Computed values

With transition-state theory on optB88-vdW//r2SCAN+rVV10, we obtain for the reaction HfCl4 → HfCl3* + Cl* at a full inhibitor layer of (dimethylamino)trimethylsilane (bound by SiMe3(NMe2) → SiC3H9* + C2H6N*; 1.2 per nm²), less one molecule per cell, on tungsten (110) surface with an ordered (2×1) oxygen adlayer in three-fold hollows at half-monolayer coverage (surface cell area 1.70 nm², p = 10 Pa) (remark: not checked against measurements; with estimated vibrations) an Arrhenius activation energy of the surface reaction starting from the adsorbed state at 250 °C of 0.04 eV, a log10(k/s⁻¹) from the adsorbed state at 250 °C of 12.7, a log10 of the reverse rate constant in s⁻¹ at 250 °C of 13.0 and a log10 of the forward rate per site in s⁻¹ at 250 °C, ignoring the reverse reaction of 4.1.
Calculations on the reaction MoO2Cl2 → MoO2Cl2* (between the inhibitors) at a full inhibitor layer of p-toluidine (bound by toluidine → C7H8N* + ½ H2; 5.6 per nm²), less one molecule per cell, on TiN(100) (clean surface) (surface cell area 1.78 nm², p = 10 Pa) with transition-state theory on rev-vdW-DF2//r2SCAN+rVV10 (remark: not checked against measurements; from a constrained structure, not a true saddle; the top may be a constrained point on the way into the layer; with estimated vibrations) yield an Arrhenius activation energy of the surface reaction starting from the adsorbed state at 400 °C of 1.56 eV, a log10(k/s⁻¹) from the adsorbed state at 400 °C of -0.8, a log10 of the reverse rate constant in s⁻¹ at 400 °C of -12.0 and a base-10 logarithm of the reactive sticking coefficient, 400 °C of -14.7.
Calculations on the reaction O-H* + MoF6 → O-MoF5* + HF (with that O pulled off the surface) on hydroxylated monoclinic HfO2(-111), with 2.3 terminal OH and 2.3 bridging OH per nm² (1.31 nm² cell, gas at 10 Pa) with transition-state theory on ωB97M-V//r2SCAN+rVV10 (remark: r2SCAN+rVV10 missed its lab check on sticking probabilities; a lower path may exist; includes a rearrangement of the surface; the adsorbed and transition states count from slightly different forms of the surface; the adsorbed molecule has a nearly broken bond; with estimated vibrations) yield an Arrhenius activation energy of the surface reaction starting from the adsorbed state at 250 °C of 0.64 eV and a log10(k/s⁻¹) from the adsorbed state at 250 °C of 7.0.
With transition-state theory on optB88-vdW//r2SCAN+rVV10, we obtain for the reaction Ru(tmm)(CO)3 → Ru(CO)3* + tmm* (Ru(tmm)(CO)3 = tricarbonyl(trimethylenemethane)ruthenium) at a full inhibitor layer of octylphosphonic acid (bound by OctPO3H2 → PC8H18O3* + ½ H2; 5.4 per nm²), less one molecule per cell, on bare Cu(111) (1.48 nm² cell, gas at 10 Pa) (remark: not checked against measurements; a surface atom is drawn up, over an unknown barrier; from a constrained structure, not a true saddle; its electronic state is in doubt; the inhibitors move aside, over an unknown barrier; the reference layer relaxed to a lower form; with estimated vibrations) an Arrhenius activation energy of the surface reaction starting from the adsorbed state at 250 °C of 3.35 eV, a log10(k/s⁻¹) from the adsorbed state at 250 °C of -19.0 and a base-10 logarithm of the reactive sticking coefficient, 250 °C of -32.6.
With transition-state theory on optB88-vdW//r2SCAN+rVV10, we obtain for the reaction Ru(EtCp)2 → C14H17Ru* + H* (by C-H scission, on the surface's metal atoms; Ru(EtCp)2 = bis(ethylcyclopentadienyl)ruthenium) at a full inhibitor layer of aniline (bound by aniline → C6H6N* + ½ H2; 4.0 per nm²) on Ru(0001) + (2×2)-O_hcp at θ = 1/4 (surface cell area 1.76 nm², p = 10 Pa) (remark: not checked against measurements; with estimated vibrations) an Arrhenius activation energy of the surface reaction starting from the adsorbed state at 250 °C of 1.94 eV, a log10(k/s⁻¹) from the adsorbed state at 250 °C of -4.7, a log10 of the reverse rate constant in s⁻¹ at 250 °C of 8.0 and a base-10 logarithm of the reactive sticking coefficient, 250 °C of -15.8.
Calculations on the reaction O-H* + Cu(dmap)2 → O-Cu(dmap)* + Hdmap (Cu(dmap)2 = bis(1-dimethylamino-2-propoxo)copper) at a full inhibitor layer of (dimethylamino)trimethylsilane (bound by SiMe3(NMe2) + H* → SiC3H9* + C2H7N; 2.8 per nm²), less one molecule per cell, on amorphous SiO2 with 4.1 OH per nm² (1.45 nm² cell, gas at 10 Pa) with transition-state theory on ωB97M-V//r2SCAN+rVV10 (remark: not checked against measurements; an unconfirmed saddle; one patch of a glass that a learned potential made; the slab has a lower form; with estimated vibrations) yield an Arrhenius activation energy of the surface reaction starting from the adsorbed state at 250 °C of 0.77 eV, a log10(k/s⁻¹) from the adsorbed state at 250 °C of 4.5 and a base-10 logarithm of the reactive sticking coefficient, 250 °C of -3.7.
With transition-state theory on rev-vdW-DF2//r2SCAN+rVV10, we obtain for the reaction O-H* + Ru(dmbd)(CO)3 → O-Ru(CO)3(dmbd·H)* (Ru(dmbd)(CO)3 = tricarbonyl(2,3-dimethylbutadiene)ruthenium) on 2×1 reconstruction of Si(100) with one OH and one H coadsorbed on each dimer and OH at the same end of every dimer in a row (surface cell area 1.18 nm², p = 10 Pa) (remark: this method missed its lab check on sticking probabilities; the saddle may be that of another motion) an Arrhenius activation energy of the surface reaction starting from the adsorbed state at 250 °C of 1.32 eV, a log10(k/s⁻¹) from the adsorbed state at 250 °C of -0.2, a log10 of the reverse rate constant in s⁻¹ at 250 °C of 4.2 and a log10 of the forward rate per site in s⁻¹ at 250 °C, ignoring the reverse reaction of -9.2.